DFT results

Compound & Case & Functional & Remark & Result \\
\hline
La$_{2}$O$_{3}$(0001) (hexagonal, hydroxylated, 10.0 OH/nm²) & surface O atom (bonded to 3 La, and to Al of the adsorbate; 0.7 Å below the adsorbate-free surface's top heavy atom) beside the adsorbed product of the step O-H* + AlEt3 → O-AlEt2* + C2H6, adsorbate coverage of 0.83 per nm² & HSE06 ΔSCF on r2SCAN+rVV10 geometries & its lab check passed, but had no case like this; one of several forms of this termination; the surface is metastable, as it has a lower form; the product may have lower forms; a little less sure, as it converged slowly & O 1s BE (vs. E$_{vac}$ of the adsorbate-free surface, one-point calibration to experiment) 532.69 eV \\
(0001)-oriented wurtzite-phase ZnO, surface-hydroxylated to 5.6 bridging OH groups/nm² & surface O atom (bonded to Zn, and to C of the adsorbate; accepting an H bond from O; 0.7 Å above the adsorbate-free surface's top heavy atom) beside intact adsorbed Mo(CO)6, adsorbate coverage of 0.92 per nm² & HSE06 ΔSCF on r2SCAN+rVV10 geometries & its lab check passed, but had no case like this; the slab has an unscreened polarization field; the slab's own field lowers the top's lines by roughly 0.2 eV against the substrate's; a bond of the surface opens & O 1s BE (vs. E$_{vac}$ of the adsorbate-free surface, one-point calibration to experiment) 534.17 eV; ΔE$_{B}$(O 1s) relative to the substrate line 1.06 eV \\
hydroxylated monoclinic ZrO2(-111), with 4.5 bridging OH per nm² & surface O atom (bonded to H and Zr; accepting an H bond from O; 0.4 Å above the adsorbate-free surface's top heavy atom) beside reacted dicobalt hexacarbonyl tert-butylacetylene (rearranged), coverage 0.75 per nm² & HSE06 ΔSCF on r2SCAN+rVV10 geometries & its lab check passed, but had no case like this; other products may be lower & O 1s BE (vs. E$_{vac}$ of the adsorbate-free surface, one-point calibration to experiment) 535.17 eV; ΔE$_{B}$(O 1s) relative to the substrate line 0.53 eV \\
hydroxylated α-quartz SiO$_{2}$(10$\bar{1}$0) with 7.6 vicinal silanol groups per nm² & surface O atom (bonded to H and Si, and to Al of the adsorbate; donating an H bond to O; level with the adsorbate-free surface's top heavy atom) beside the adsorbed product of the step O-H* + AlMe3 → O-AlMe2* + CH4, adsorbate coverage of 0.76 per nm² & r2SCAN ΔSCF on r2SCAN+rVV10 geometries & its lab check passed, but had no case like this; the product may have lower forms & O 1s BE (vs. E$_{vac}$ of the adsorbate-free surface, one-point calibration to experiment) 539.26 eV; ΔE$_{B}$(O 1s) relative to the substrate line 1.14 eV; O 1s core-level shift excluding final-state screening, relative to the same line of the substrate 0.94 eV; final-state contribution to the O 1s core-level shift relative to the substrate peak 0.20 eV \\
bare (10$\bar{1}$0) face of AlN & O atom (in C12H10Co2O6; bonded to C, and to Al of the surface; O-C 1.28 Å, O-surface Al 1.88 Å; one of 3 alike) of reacted dicobalt hexacarbonyl tert-butylacetylene (rearranged), adsorbate coverage of 0.59 per nm² & r2SCAN ΔSCF on r2SCAN+rVV10 geometries & its lab check passed, but had no case like this; other products may be lower & O 1s BE (vs. E$_{vac}$ of the adsorbate-free surface, one-point calibration to experiment) 536.99 eV \\
monoclinic HfO2(010) between TiN(001) electrodes with 3.7 more O per nm² & O atom (bonded to 1 Si at 1.69 Å and 3 Hf at 2.28 to 2.50 Å; bonded to the added Si; 4.2 Å into the monoclinic HfO2(010) from the electrode's outer plane) at Si on Hf's site (3.6 Å into the monoclinic HfO2(010) from the electrode's outer plane) in a stack & PBEsol ΔSCF on r2SCAN geometries & atoms' shifts narrowly missed their lab check; one small model of the interface; includes a wider rearrangement of the stack; the oxide's binding energies are probably too high & O 1s BE (vs. E$_{F}$, calibrated to one measured line) 531.75 eV \\
bare (001) surface of monoclinic HfO$_{2}$ & surface O atom (bonded to 2 Hf, and to Ru of the adsorbate; level with the adsorbate-free surface's top heavy atom) beside intact adsorbed Ru(EtCp)2, adsorbate coverage of 0.95 per nm² & r2SCAN ΔSCF on r2SCAN+rVV10 geometries & its lab check passed, but had no case like this; the surface is metastable, as it has a lower form; partly dissociated, with a bond stretched by over 18%; a bond of the surface opens & O 1s BE (vs. E$_{vac}$ of the adsorbate-free surface, one-point calibration to experiment) 535.67 eV; ΔE$_{B}$(O 1s) relative to the substrate line -0.38 eV; O 1s core-level shift excluding final-state screening, relative to the same line of the substrate -0.20 eV; final-state contribution to the O 1s core-level shift relative to the substrate peak -0.18 eV \\
fluorine-passivated Si(100)-2×1 surface with a single F on every dimer atom & O atom (in CO2; bonded to C) of reacted CO2 (inserted into a surface Si-Si bond), adsorbate coverage of 0.85 per nm² & PBEsol ΔSCF on r2SCAN+rVV10 geometries & other products may be lower; less sure, as electrons probably drifted into a level that the hole pulls down & O 1s BE (vs. E$_{vac}$ of the adsorbate-free surface, one-point calibration to experiment) 537.23 eV \\
bare (100) face of TiN & O atom (in C5O5W; bonded to C) of the adsorbed product of the step W(CO)6 → W(CO)5* + CO*, adsorbate coverage of 0.86 per nm² & r2SCAN ΔSCF on r2SCAN+rVV10 geometries & its lab check passed, but had no case like this; the program warned about the relaxation's electronic state; the product may have lower forms; a charge-transfer final state, so the main line may lie higher & O 1s binding energy (referenced to the Fermi level, calibrated to one measured line) 532.70 eV \\
orthorhombic Hf0.5Zr0.5O2 between TiN(111) electrodes with 5.6 more O per nm² & added O atom (bonded to 2 Ti at 2.01 to 2.20 Å and 2 Zr at 2.18 to 2.28 Å; 1.5 Å into the orthorhombic Hf0.5Zr0.5O2 from the electrode's outer plane that the polarization points away from) at interstitial O (1.5 Å into the orthorhombic Hf0.5Zr0.5O2 from the electrode's outer plane that the polarization points away from) in a stack & PBEsol ΔSCF on r2SCAN geometries & atoms' shifts narrowly missed their lab check; one small model of the interface; the oxide has a head-to-head domain wall; includes a wider rearrangement of the stack; atoms move off their sites; the oxide's binding energies are probably too high & O 1s BE (vs. E$_{F}$, calibrated to one measured line) 530.61 eV \\
Ir(111), with a quarter layer of O in fcc hollows (2×2) & O atom (bonded to C, and to Ir of the surface) of intact adsorbed EtCOOH, coverage 0.98 per nm² & PBEsol ΔSCF on r2SCAN+rVV10 geometries & its lab check passed, but had no case like this; at best metastable, as a reacted form is lower & O 1s binding energy (referenced to the Fermi level, calibrated to one measured line) 532.09 eV \\
amorphous Al$_{2}$O$_{3}$ film with TaN(001) top and bottom electrodes & O atom (bonded to 3 Al at 1.74 to 1.79 Å; 4.7 Å into the amorphous Al2O3 from the electrode's outer plane) in a stack & r2SCAN ΔSCF & atoms' shifts narrowly missed their lab check; one small model of the interface; the stack has a lower, rebuilt form; the oxide's binding energies are probably too high & O 1s BE (vs. E$_{F}$, calibrated to one measured line) 533.07 eV \\
NH$_{2}$-, OH- and NH-terminated amorphous Si$_{2}$N$_{2}$O (1.7, 3.4 and 3.4 per nm², respectively) & surface O atom (bonded to Si, and to Hf of the adsorbate; accepting an H bond from N; 0.3 Å below the adsorbate-free surface's top heavy atom) beside intact adsorbed HfI4, adsorbate coverage of 0.85 per nm² & HSE06 ΔSCF on r2SCAN+rVV10 geometries & its lab check passed, but had no case like this; one small patch, and a learned potential made the glass; the surface is metastable, as it has a lower form; a bond of the surface opens & O 1s BE (vs. E$_{vac}$ of the adsorbate-free surface, one-point calibration to experiment) 535.31 eV; ΔE$_{B}$(O 1s) relative to the substrate line -1.00 eV \\
a-InGaZnO$_{4}$ with OH coverage of 6.9 nm⁻² & surface O atom (bonded to Ga and In, and to Zr of the adsorbate; 0.4 Å below the adsorbate-free surface's top heavy atom) beside the adsorbed product of the step O-Zr(C5H5)(NMe2)2* + H2O → O-Zr(C5H5)(NMe2)(OH)* + HNMe2 (earlier: ZrCp(NMe2)3 binds at O-H and loses NMe2 as HNMe2), adsorbate coverage of 0.86 per nm² & PBEsol ΔSCF on r2SCAN+rVV10 geometries & its lab check passed, but had no case like this; one small patch, and a learned potential made the glass; the surface is metastable, as it has a lower form; the product may have lower forms & O 1s BE (vs. E$_{vac}$ of the adsorbate-free surface, one-point calibration to experiment) 534.89 eV; ΔE$_{B}$(O 1s) relative to the substrate line 0.24 eV \\
hydroxylated α-Al2O3(0001), with 5.1 terminal OH and 5.1 bridging OH per nm² & surface O atom (bonded to 2 H and Al; donating an H bond to O; 0.3 Å below the adsorbate-free surface's top heavy atom) beside reacted SiMe3Cl (split into C3H9Si (on O) and Cl (on Al)), coverage 0.73 per nm² & PBEsol ΔSCF on r2SCAN+rVV10 geometries & its lab check passed, but had no case like this; other products may be lower & O 1s BE (vs. E$_{vac}$ of the adsorbate-free surface, one-point calibration to experiment) 539.27 eV; ΔE$_{B}$(O 1s) relative to the substrate line 2.76 eV \\
pristine ruthenium (0001) substrate & O atom (bonded to P, and to Ru of the surface) of intact adsorbed BuPO3H2, adsorbate coverage of 0.63 per nm² & PBEsol ΔSCF on r2SCAN+rVV10 geometries & its lab check passed, but had no case like this & O 1s binding energy (referenced to the Fermi level, calibrated to one measured line) 531.43 eV \\